Crystal & Space group & Case & Functional & Remark & Result \\
\hline
the reaction CHCHCO* → CCHCO* + H* on Co(0001) & - & - & RPBE//rev-vdW-DF2 & - & intrinsic activation energy of the surface step, from the adsorbed reactant 0.63 eV \\
CH$_{3}$CCH(ads) → CH$_{2}$CCH(ads) + H(ads) on hexagonal MoSi$_{2}$(10$\bar{1}$1) (Si termination) & - & - & harmonic transition-state theory on rev-vdW-DF2 & this method missed its lab check on barriers & decadic logarithm of the forward rate coefficient in s⁻¹ at 200 °C 7.6; decadic logarithm of the forward rate coefficient in s⁻¹ at 300 °C 8.5; decadic logarithm of the forward rate coefficient in s⁻¹ at 400 °C 9.1; log10 of the reverse rate coefficient in s⁻¹ per surface site at 300 °C, for unit coverages of the reacting species 7.3; log10 γ at 300 °C, γ = reaction probability per gas-surface collision 0.0 \\
monoclinic InGaZnO$_{4}$ (indium gallium zinc oxide) & P2/m, #10 & lithium replacing zinc complexed with an oxygen vacancy, Ga and Zn ordered in rows, charge 0, spin 1/2, on the O site with 3 In and 1 Zn at a mean 2.12 Å, about Cs symmetry, nucleus: In with 6 O at 2.14 to 2.21 Å, 5.79 Å from the atom with the most spin & HSE06 & this charge is never the stable one & e²Qq/h of ¹¹⁵In 151 MHz; η 0.60; spin density integrated over the atom's Voronoi cell 0.002 electrons; l = 0 projected spin population in the atom's PAW sphere 0.002 electrons \\
Ta(CH$_{3}$O)$_{3}$(NH$_{3}$)* → Ta(CH$_{3}$O)$_{3}$(NH$_{2}$)* + H* on the N-terminated ε-TaN(10$\bar{1}$1) surface & - & - & rev-vdW-DF2 & - & TS N···H distance (bond cleavage) 1.35 angstrom; magnitude of the imaginary frequency at the transition state in the rigid-slab approximation 1175 1/cm; q$_{ads}$(TS), net Bader charge -0.21 e; ZPE correction to E$_{a}$,fwd -0.18 eV \\
m-Hf$_{0.5}$Zr$_{0.5}$O$_{2}$ (110) slab in vacuum (P21/c, 5 cation layers) & - & alternately stacked hafnium and zirconium planes, uncoated & r²SCAN+rVV10 & not checked against measurements & mean cation–O bond length for 2-coordinate O on the lower-vacuum-level side 1.99 angstrom; average Bader charge Q$_{B}$ of oxygen with 2 neighbouring cations at the face where the vacuum level is lower -1.24 e; mean cation–O bond length for 3-coordinate O on the lower-vacuum-level side 2.11 angstrom; average Bader charge Q$_{B}$ of oxygen with 3 neighbouring cations at the face where the vacuum level is lower -1.31 e \\
polar orthorhombic (Pca21) ZrO$_{2}$ with 12.5% Ce on the cation sites, the dopants filling adjacent cation planes in turn, normal to the a axis & - & unstressed, Zr$_{28}$Ce$_{4}$O$_{64}$ simulation cell, uniform polarization switching through a tetragonal intermediate structure & HSE06 on r²SCAN+rVV10 geometries & not checked against measurements & ferroelectric switching barrier 23.7 meV per formula unit \\
reaction ZnFBr(g) + e⁻ → ZnF⁺(g) + Br(g) + 2e⁻ & - & - & B2GP-PLYP-D3(BJ)//ωB97X-D3(BJ) & not checked against measurements & minimum energy thermochemically required for the reaction at 0 K 13.22 eV \\
gaseous SnF3(NH2)⁺ & - & doublet, cation of: amidotrifluorotin & ωB97X-D3(BJ) & - & centre-to-ligand Sn–F distance 1.858 angstrom; distance between Sn and N 2.165 angstrom; smallest F–Sn–F bond angle 116 degrees; widest F–Sn–F angle 118 degrees; θ$_{min}$(F–Sn–N) 100 degrees; max. bond angle F-Sn-N 101 degrees \\